Computed values

Within optB86b-vdW on r2SCAN geometries, Pd on Ni's site in Ni2Si (space group Pnma) (the lowest of the inequivalent sites, rich limits set by the pure elements or spontaneous vacancies, ignoring other compounds) (remark: not checked against measurements) is found to have a solution energy of Pd under Ni-rich conditions, relative to bulk Pd of 0.15 eV and a solution energy of Pd under Si-rich conditions, relative to bulk Pd of -0.65 eV.
The reaction Si-H* + BCl3 → Si-Cl* + BHCl2 (ligand's swap with surface hydrogen) on H-saturated Si(100)-2×1 (two H per dimer, one on each Si) (1.18 nm² cell) was studied in HSE06-D3(BJ)//r2SCAN+rVV10 with a CCSD(T) cluster correction (remark: not checked against measurements), where its forward barrier from the adsorbed state equals 0.74 eV, its energy of the transition state with respect to the infinitely separated reactants equals 0.41 eV, its Ea,rev (from adsorbed products) equals 0.81 eV and its overall energy barrier including desorption (largest rise from any state to a subsequent one) equals 0.74 eV.
aqueous Si-O scission with HF as the etching species (Si(OH)₃-OSi(OH)₃ cluster for SiO₂) (no further explicit waters, etchant at 1 mol/L, associative path) was studied in PBE0-D3(BJ)/SMD//B3LYP-D4 (remark: this method missed its lab check; the change with temperature is unreliable), where its log10(k_Eyring/s⁻¹) per bond at 80 °C with 1 mol/L etchant equals -2.0.
Within PBEsol (partly with r2SCAN force constants) + T-matrix and Boltzmann transport, S incorporated on the N sublattice (SN) in beta-trisilicon tetranitride (2c (on the threefold axis) N site, charge -1, no free-carrier scattering, 1e20 defects/cm³, averaged over directions) (remark: the same calculation in r2SCAN missed its lab check on dopants that give free carriers; the defect's scattering is probably a little low; this method makes the pure crystal's conductivity far too high) is found to have a phonon heat conductivity at a temperature of 200 K of 122 W m⁻¹ K⁻¹, a phonon heat conductivity at a temperature of 400 K of 64.5 W m⁻¹ K⁻¹ and a phonon heat conductivity at a temperature of 600 K of 45.1 W m⁻¹ K⁻¹.
Within r2SCAN, heavily V-doped Si₃Ge (P-4m2) with 2.08% substitution on the Si sublattice (7.5×10²⁰ cm⁻³) (ordered alloy, periodic array of neutral dopants, site beside 2 Si and 2 Ge, at the undoped r2SCAN lattice, site symmetry mm2, no spin-orbit coupling) (remark: not checked against measurements; another form is close in energy, and other methods may prefer it) is found to have a centroid of the majority-spin V d resonance in the valence band relative to E_VBM of -0.58 eV, a bottom of the majority-spin V d level in the valence band (above the valence band edge) of -1.29 eV, a top of the majority-spin V-d-derived valence-band states above the valence band maximum of -0.23 eV, a filling of the majority-spin V d level in the valence band of 100 % and a share on V of the majority-spin V d level in the valence band of 51 %.
a Ga vacancy near the interface of Al2SiO5 on GaN(0001) (1.5 Å into the GaN from interface 2, the N face, (000-1), of GaN against Al2SiO5, at a site bonded to 4 N, Fermi level at the VBM of GaN, against α-Ga) was studied in HISS (remark: one site in one model; the defect moves or rebonds away from this site; includes a wider rearrangement of the stack; not converged with the cell's size; a hybrid's energy for a metal is a doubtful reference; not checked against measurements), where its formation energy of the defect with charge q = +4 equals 0.10 eV and its formation energy of the defect with charge q = +3 equals 1.07 eV.
A Be–Zn defect pair (BeAl–ZnAl) in wurtzite aluminium nitride (space group No. 186) (charge -1, spin 1/2, about Cs symmetry, nucleus: N with 1 Be at 1.84 Å and 3 Al at 1.87 Å, 2.78 Å from the atom with the most spin) was studied in HSE06, where its isotropic hyperfine parameter A_iso of ¹⁴N equals 10.4 MHz, its ¹⁴N anisotropic hyperfine constant b (A∥ = a + 2b) equals 4.68 MHz, its ¹⁴N nuclear quadrupole coupling constant equals 0.73 MHz, its electric field gradient asymmetry parameter equals 0.17, its atomic spin population (Voronoi partitioning) equals 0.088 electrons and its PAW-sphere s spin population of the atom equals 0.005 electrons.
Within r2SCAN with HSE06 band edges, Li incorporated on the Al sublattice (LiAl) in Al1 As8 Ga7 (space group No. 216) (an ordered alloy, in the growth that favours it most, with chemical potentials relative to the elements of -1.15 eV for Li and -1.23 eV for Al) (remark: not checked against measurements) is found to have a formation energy E_f of the defect with charge -2 for a Fermi level at the top of the valence band of 2.50 eV and a formation energy with the Fermi level at midgap of 1.02 eV.
Within r2SCAN on HSE06 geometries, a N–S defect pair (NO–SO) in B4 zinc monoxide (charge 0, spin 1/2, about Cs symmetry, nucleus: Zn with 2 O at 1.95 Å, 1 N at 1.98 Å and 1 S at 2.26 Å, 1.98 Å from the atom with the most spin) (remark: the isotropic part lacks core polarization) is found to have a ⁶⁷Zn isotropic hyperfine interaction A_iso of -21.3 MHz and an axial hyperfine parameter b(⁶⁷Zn) (where A∥ = a + 2b) of 6.00 MHz.
Within transition-state theory on rev-vdW-DF2//r2SCAN+rVV10, the reaction O-GaEt2* + H2O → O-GaEt(OH)* + C2H6 (co-reactant's ligand exchange; following O-H* + GaEt3 → O-GaEt2* + C2H6; the grafted Ga is bonded to one O and one OH of the surface) on hydroxylated bixbyite In₂O₃(111) surface with a bridging OH density of 3.4 nm⁻² (1.78 nm² cell) (remark: r2SCAN+rVV10 missed its lab check on barriers; a higher saddle may lie on the way; the barrier may be largely the molecule's release from another site) is found to have a log10[k(400 °C)/s⁻¹], starting from the adsorbed state of 4.8.
the gas-phase ligand exchange MoHCp(CO)3 + SiH2Cl2 → MoCpCl(CO)3 + SiH3Cl was studied in r2SCAN-D4//ωB97X-D3(BJ) (remark: not checked against measurements; part of the path wasn't followed, so the barrier may be higher), where its activation enthalpy at 298 K relative to the separated reactants on the singlet surface equals 157.1 kJ/mol.
diffusion of the pair of substitutional P and a vacancy on Al sites along the Σ5 (310)[001] symmetric tilt grain boundary in θ-CuAl2 was studied in PBEsol (remark: not checked against measurements), where its defect formation energy at the boundary minus that of the same defect in bulk CuAl₂ equals -1.36 eV.
Within HISS, a Zn–vacancy defect pair (ZnGa–VN) in wurtzite gallium mononitride (space group No. 186) (net spin 0 μB at charge +2 and 1 μB at charge +1) (remark: one charge is never the lowest (negative U); such values missed their lab check) is found to have a reorganisation energy λ for q = +2, starting at the q = +1 equilibrium geometry of 0.97 eV, a HR factor, q = +2, starting at the q = +1 geometry of 41, a ħω_eff, charge state q = +2, along the +2/+1 configuration coordinate of 21 meV, a reorganisation energy λ for q = +1, starting at the q = +2 equilibrium geometry of 1.02 eV, a HR factor, q = +1, starting at the q = +2 geometry of 40 and a ħω_eff, charge state q = +1, along the +2/+1 configuration coordinate of 23 meV.
Within PBEsol on r2SCAN+rVV10 geometries, a shorted capacitor of polar (Pca21) Hf0.5Zr0.5O2 (111) between Pt(111) electrodes (6 cation planes thick, ordered alloy, fcc Pt strained to fit the film, abrupt single-domain model, polarization counted from cubic fluorite, with Y in place of all the outermost cations and 1/2 O removed for each outermost cation at its top interface, polarized toward the top interface) (remark: not checked against measurements; an electrode reconstructed) is found to have an out-of-plane E-field in the film (negative if depolarizing) of 2.2 MV/cm.
Within G0W0@ωB97X-D3(BJ)//ωB97X-D3(BJ), gaseous Mo(NtBu)2(OH)2 (name: bis(tert-butylimido)dihydroxomolybdenum) (remark: not checked against measurements) is found to have a binding energy of occupied level 13, counted from the highest, with levels of like energy grouped of 15.2 eV, a binding energy of occupied level 14, counted from the highest, with levels of like energy grouped of 15.4 eV, a binding energy of occupied level 15, counted from the highest, with levels of like energy grouped of 15.6 eV, a binding energy of occupied level 16, counted from the highest, with levels of like energy grouped of 16.1 eV, a binding energy of occupied level 17, counted from the highest, with levels of like energy grouped of 17.8 eV and a binding energy of occupied level 18, counted from the highest, with levels of like energy grouped of 22.4 eV.
Within rev-vdW-DF2, gaseous GaC9H23N2O, the monomer of Ga2(C7H17N2O)2(Me)4 (C7H17N2O has SMILES CN(C)CC([O-])CN(C)C) (from the crystal with space group P-1, 1 formula unit per primitive cell, hypothetical packing copied from the In analogue, an ordered model of a disordered crystal) is found to have a lowest harmonic vibrational wavenumber of 19 cm-1.
Within binary-encounter-Bethe (BEB) theory on Hartree-Fock orbitals with an ωB97M-V threshold, gaseous TaCl(OH) (name: chloro(hydroxo)tantalum) (remark: not checked against measurements; a ground state's spin is unsure) is found to have a total electron-impact ionization cross section Q_ion(8 eV) of 0.102 Å², a total electron-impact ionization cross section Q_ion(10 eV) of 0.714 Å² and a total electron-impact ionization cross section Q_ion(12 eV) of 1.36 Å².
Within HSE06, monoclinic (P21/c) ZrO2 with Sc on 12.5% of the cation sites and Mo on 6.25% of the cation sites (stress-free, one quasi-random Zr26Sc4Mo2O64 cell) (remark: not checked against measurements) is found to have a computed energy gap (counting any defect levels) of 3.2 eV.
an O interstitial near the Al₂O₃/GaN(0001) interface (0.1 Å into the amorphous Al2O3 from interface 2, the N face, (000-1), of GaN against Al2O3, bonded to 3 Al at charge 0, bonded to 3 Al at charge -2) was studied in HISS (remark: one site in one model; shallow levels aren't counted; includes a wider rearrangement of the stack; the defect moves or rebonds away from this site; its depth differs with its charge), where its energetically favoured charge state with EF at the top of the GaN valence band equals 0.00 e and its q (EF at GaN CBM) equals -2 e.
Within rev-vdW-DF2, CH3 adsorbed on Si-terminated tetragonal MoSi2(112) precovered with 6.5 CH3 per nm² (1.24 nm² cell) (remark: the surface itself rearranges; the layer rearranges into a higher form than its reference, and a lower one may exist; the layer has a lower arrangement that the search missed; may include a further rebuilding of the surface) is found to have a net QTAIM charge on the adsorbate of -0.64 e, an adsorption-induced work function change of 0.08 eV and a wavenumber of the stiffest harmonic adsorbate mode of 3018 cm-1.
A surface O atom (bonded to H and 2 Ti; 1.2 Å below the adsorbate-free surface's top heavy atom) beside intact adsorbed Hf(OMe)4 on hydroxylated anatase TiO₂(001) surface (4.7 terminal OH/nm²) (coverage 0.78 per nm²) was studied in r2SCAN on r2SCAN+rVV10 geometries (remark: the real surface's full reconstruction is left out), where its net Bader charge of the oxygen atom in the ground state equals -1.30 e and its Q_Bader of O (final state, incl. core-hole charge) equals -1.00 e.
a rearranged form of amorphous Al2O3 with F, after replacing 5.4 O per nm² by 2 F each (1.11 nm² cell) was studied in r2SCAN+rVV10 (remark: a rebuilt layer, which a real surface needn't reach; one patch of a glass that a learned potential made), where its back bonds broken per computational cell equals 10.
Within optB88-vdW//rev-vdW-DF2, H₂O₂* → OOH* + H* on Mo(110) precovered with 3.6 PF₃/nm² (1.12 nm² cell) (remark: the same calculation in rev-vdW-DF2 missed its lab check on clean surfaces' barriers; only an estimate, as no saddle converged; a reactant or product has no intact minimum; the clean surface's value is doubtful) is found to have an ETS(covered) − ETS(clean), both relative to the gas phase of -0.16 eV.
Within B3LYP-D4/C-PCM, the second transition state in the aqueous cleavage of the Si-N bond of Si(OPO(OH)2)(OH)2-NHSiH3 (a cluster model of nitride in phosphoric acid) by H2F3⁻ (3 further explicit waters, etchant at 1 mol/L, associative path; at this point: Si-N breaks) is found to have a Si–N distance to the leaving group of 2.925 Å and an absolute value of the imaginary frequency of 31 cm-1.